reactant-side complex (gas-phase ligand exchange, MoBr4 + SiH2I2 → MoBr3I + SiH2BrI), triplet | ωB97M-V//ωB97X-D3(BJ) (remark: not checked against measurements) | enthalpy change from the free reactants at 298 K: -15.9 kJ mol⁻¹
product complex of the gas-phase ligand exchange Nb((CH3)3CN)(N(CH3)2)3 + SiH2I2 → Nb((CH3)3CN)(N(CH3)2)2I + SiH2IN(CH3)2, singlet | ωB97M-V//ωB97X-D3(BJ) (remark: not checked against measurements) | enthalpy change from the free reactants at 298 K: -165.2 kJ mol⁻¹
reactant-side complex (gas-phase ligand exchange, Ga(C2H5)(CH3)2 + Al(CH3)3 → Ga(CH3)3 + Al(C2H5)(CH3)2), singlet | PW6B95-D3(BJ)//ωB97X-D3(BJ) (remark: not checked against measurements) | enthalpy change from the free reactants at 298 K: -62.8 kJ mol⁻¹
product complex of the gas-phase protolysis Mo(N(CH3)2)4 + (CH3)2NNH2 → Mo(CH3N(CH3)NH)(N(CH3)2)3 + HN(CH3)2, singlet | PW6B95-D3(BJ)//ωB97X-D3(BJ) (remark: not checked against measurements) | enthalpy change from the free reactants at 298 K: -48.3 kJ mol⁻¹